First-principles data

crystal	case	theory	remark	avg. bond length (stretching bonds) [Å]
low-cristobalite SiO$_{2}$(101) (single-silanol coverage: 4.9 nm⁻²)	band of the O-H stretch of OH bonded to Si (3 modes per cell) at the reacting site after the step Hf-O-H* + ZrCl4 → Hf-O-ZrCl3* + HCl (earlier: HfCl4 binds at O-H and loses Cl as HCl, then H2O replaces the grafted group's Cl with OH, releasing HCl (three times)), 1.6 nm² supercell	rev-vdW-DF2	the product may have lower forms	0.976